| Formula | Symmetry | System | Theory | Result |
|---|---|---|---|---|
| Co4ZnSi3 | R3 | -0.8% biaxial strain in the (0001) plane | SevenNet-l3i5 (machine-learned potential) | V/N 11.1 Å^3/atom |
| rhombohedral YPd4Cu2Si | R-3m | +1.5% biaxial strain in the (0001) plane | PET-OMat-S (machine-learned potential) | E_strain 4.274 meV/atom; mean biaxial stress (tension positive) 2.948 GPa |